## Cu4P2Sc in R-3m, (11-20)-oriented surface, 9.8 Å thick film
DFT (LDA) results
workfunction: 4.7 eV